r2SCAN predicts that orthorhombic Li<sub>2</sub>CdRuF<sub>8</sub> [Cmmm] has a volume per atom of 12.1 A^3/atom.
r2SCAN+rVV10 gives tetragonal Ba<sub>2</sub>HfTe<sub>2</sub>S<sub>2</sub> [I4/mmm] a volume per atom of 31.0 A^3/atom.